DFT results

Q: What does r²SCAN's bands fitted to HSE06's (with spin-orbit coupling) give for monoclinic Zn<sub>2</sub>Ge<sub>2</sub>AsP<sub>3</sub> [C2]?
A: The bandgap of the input band structure (HSE06 with SOC) is 1.76 eV.

Task: estimate the r²SCAN's bands fitted to HSE06's (with spin-orbit coupling) result for rhombohedral GaMg<sub>2</sub>SbO<sub>6</sub> [R3].
Answer: bandgap of the input band structure (HSE06 with SOC) 4.45 eV

Task: estimate the r²SCAN's bands fitted to HSE06's (with spin-orbit coupling) result for tetragonal Au<sub>4</sub>SiO<sub>4</sub> [P4<sub>2</sub>/n].
Answer: bandgap of the input band structure (HSE06 with SOC) 1.67 eV

Task: estimate the r²SCAN's bands fitted to HSE06's (with spin-orbit coupling) result for rhombohedral Bi<sub>2</sub>Te<sub>3</sub> [R-3m].
Answer: bandgap of the input band structure (HSE06 with SOC) 0.18 eV

Q: What does r²SCAN's bands fitted to HSE06's (with spin-orbit coupling) give for monoclinic SrP<sub>3</sub> [C2/m]?
A: The bandgap of the input band structure (HSE06 with SOC) is 0.96 eV.

Task: estimate the r²SCAN's bands fitted to HSE06's (with spin-orbit coupling) result for monoclinic ZrPbO<sub>4</sub> [P2/c] (temperature: 900, bands: hse06, carriers: electrons, doping: 19).
Answer: bandgap of the input band structure (HSE06 with SOC) 3.31 eV

Task: estimate the r²SCAN's bands fitted to HSE06's (with spin-orbit coupling) result for chalcopyrite InAgS<sub>2</sub>.
Answer: bandgap of the input band structure (HSE06 with SOC) 1.49 eV

Task: estimate the r²SCAN's bands fitted to HSE06's (with spin-orbit coupling) result for kesterite ZnAg<sub>2</sub>GeS<sub>4</sub>.
Answer: bandgap of the input band structure (HSE06 with SOC) 2.18 eV

Task: estimate the r²SCAN's bands fitted to HSE06's (with spin-orbit coupling) result for orthorhombic HgMg<sub>2</sub>Te<sub>3</sub> [Imm2] (temperature: 600, bands: hse06, carriers: holes, doping: 19).
Answer: bandgap of the input band structure (HSE06 with SOC) 1.78 eV

Task: estimate the r²SCAN's bands fitted to HSE06's (with spin-orbit coupling) result for tetragonal AuKSe<sub>2</sub> [P4/mbm].
Answer: bandgap of the input band structure (HSE06 with SOC) 1.60 eV

Task: estimate the r²SCAN's bands fitted to HSE06's (with spin-orbit coupling) result for rhombohedral ZnCd<sub>4</sub>Se<sub>5</sub> [R3m].
Answer: bandgap of the input band structure (HSE06 with SOC) 1.41 eV

Task: estimate the r²SCAN's bands fitted to HSE06's (with spin-orbit coupling) result for orthorhombic Cd<sub>2</sub>MgS<sub>3</sub> [Cmc2<sub>1</sub>].
Answer: bandgap of the input band structure (HSE06 with SOC) 2.96 eV

Q: What does r²SCAN's bands fitted to HSE06's (with spin-orbit coupling) give for orthorhombic Ag<sub>7</sub>Te<sub>2</sub>Br<sub>3</sub> [Cmc2<sub>1</sub>]?
A: The bandgap of the input band structure (HSE06 with SOC) is 1.42 eV.

Task: estimate the r²SCAN's bands fitted to HSE06's (with spin-orbit coupling) result for tetragonal HgMgTe<sub>2</sub> [I-42d] (temperature: 900, bands: hse06, carriers: electrons, doping: 19).
Answer: bandgap of the input band structure (HSE06 with SOC) 1.29 eV

Task: estimate the r²SCAN's bands fitted to HSE06's (with spin-orbit coupling) result for AgMg2InS4 [Cm].
Answer: bandgap of the input band structure (HSE06 with SOC) 1.72 eV

Q: What does r²SCAN's bands fitted to HSE06's (with spin-orbit coupling) give for Tl2Cu2SnS4 [Ibam]?
A: The bandgap of the input band structure (HSE06 with SOC) is 0.86 eV.